Calculated properties

CmZnPO (R-3m) by r2SCAN => Cm spin moment magnitude (with SOC) 6.17 μ_B
C16H20BrN (P2_1) by r2SCAN+rVV10 => C 2p PDOS per atom integrated over occupied states 2.9, VBM-referenced center of mass of the occupied C 2p partial DOS -4.44 eV, H 1s PDOS per atom integrated over occupied states 0.7, VBM-referenced center of mass of the occupied H 1s partial DOS -4.85 eV, N 2p PDOS per atom integrated over occupied states 3.6, VBM-referenced center of mass of the occupied N 2p partial DOS -3.17 eV